Computed values

compound & system & theory & remark & Δμ$_{spin}$ of the ferromagnetic slab (coated − uncoated) [μB per molecule] \\
\hline
bare Co(0001) & ordered monolayer of the phosphonic acid C12H27O3P (R-PO(OH)2 → RPO3* + H2, R = dodecyl), 3.17 molecules per nm², 1 per cell & r2SCAN+rVV10 on rev-vdW-DF2 geometries & not checked against measurements; uncertain by about 0.2 μB & 0.8 \\